Simulation summary

orthorhombic PdSe₂
functional: r2SCAN+rVV10
theoretical band gap of the free-standing monolayer: 1.61 eV